Computed values

compound & case & functional & remark & segregation energy at the most stable site, relative to a substitutional site in bulk CoSi2 (negative = favorable segregation) [eV] \\
\hline
C substituting for Si at the coincidence interface of Si-terminated CoSi2(111) with bcc Ta(110) & one solute atom per 1.22 nm², matched at 5:8 surface cells, rotated by 24.7°, Ta strained by 0.5% and -1.5% & RPBE & not checked against measurements; an idealized interface, with no sites tried inside the Ta & -1.82 \\